Computed values

When tetragonal rutile VO2 (at p = 2.5 GPa) is calculated with HSE12s (remark: without LO-TO splitting), the ω_max(Γ) is 858 cm-1. As measured, VO2 (low-temperature phase, P21/c) at ambient pressure has a highest zone-centre phonon of 710 cm⁻¹ (infrared-active, E perpendicular to a_m, infrared spectroscopy).
When Ga3 Hf2 Ir3 Mg3 Ti1 (Imm2) ((001)-plane biaxial strain: +1.2%) is calculated with HISS, the computed bandgap energy is 1.61 eV.
When Ba2 Na1 Sr1 (Cmmm) is calculated with OFR2, the density of electronic states g(E) within roughly 0.2 eV on either side of the Fermi level is 1.356 states/eV per atom and the mean Fermi speed is 2.425 10⁵ m/s.
We ran DFT-PBEsol on HgCdC4N4S4 (I-4) (+1.5% uniaxial strain along [100]) and found that its static ε_r is 5.9.
We ran PET-OMat-S (machine-learned potential) on C2 Cu1 La1 (Amm2) and found that its enthalpy of formation is -0.04 eV/atom.
When Co2 Ge2 In1 (P-3m1) is calculated with SevenNet-l3i5 (machine-learned potential), the cell volume per atom is 15.7 Å³/atom.
When Ca1 O6 Rh2 (P-31m) is calculated with rev-vdW-DF2, the density of electronic states g(E) within roughly 0.2 eV on either side of the Fermi level is 0.848 states/eV per atom, the spin polarization near E_F is 36.05 % and the largest atomic spin magnetic moment is 0.495 μB.
When Hf3ZrPd8 (Immm) is calculated with PET-MAD-S 1.6 (machine-learned potential), the cell volume per atom is 16.9 Å³/atom.
When ordered BaTe0.75Se0.25 (Pm-3m) is calculated with DFT-r2SCAN, the enthalpy of formation is -2.16 eV/atom.
We ran MACE-MPA-0 (machine-learned potential) on Pd2Sn3 (P-3m1) (on the lattice of Pd2Ga3) and found that its lowest optical-branch frequency at the BZ center (negative for an imaginary mode) is 107.3 cm-1.
We ran RS-DDH on Ag1 Br1 Cl3 Rb1 Tl2 (Pm) (cell parameters taken from RbKTl2BrCl3) and found that its computed bandgap energy is 4.66 eV.
We ran DFT-r2SCAN on HgZn3S2Se2 (Pm) (+3% uniaxial strain along [100]) and found that its total energy per atom referenced to zero strain is 6.409 meV atom⁻¹ and its tension-positive uniaxial stress is 3.032 GPa.
We ran DFT-r2SCAN on As4 Ga5 In2 P3 (R3m) and found that its directionally averaged hole effective mass (harmonic mean) is 0.211 m₀.
When F6 Mo1 Sr1 (I4/m) (-2% axial strain in the [110] direction) is calculated with MACE-MPA-0 (machine-learned potential), the cell volume per atom is 21.5 Å³/atom.
When hcp Ba (P63/mmc) (started as Cmcm) is calculated with DFT-PBEsol (remark: without LO-TO splitting), the ω_max(Γ) is 76 cm-1.
We ran PBEsol+D3(BJ) on Al1 Cu1 In4 S8 (P-42m) and found that its electron effective mass is 0.18 m₀.